Compound; System; Theory; Remark; ΔE_diss(0 K) [eV]
gas-phase dissociation Hdmpd → dmpd + H; parent molecule: 2,4-dimethyl-1,3-pentadiene, dmpd: 2,4-dimethylpentadienyl radical; PBE0-D3(BJ)//ωB97X-D3(BJ); not checked against measurements; 3.36